[SevenNet-l3i5 (machine-learned potential)] CsRbO2 in C2/c: G_Hill = 10.83 GPa, Hill-averaged Young's modulus = 28.42 GPa, VRH Poisson's ratio = 0.312, polycrystalline longitudinal elastic wave velocity vl = 3.079 km s⁻¹, polycrystalline transverse sound velocity = 1.610 km s⁻¹, θD from the mean sound velocity = 183.7 K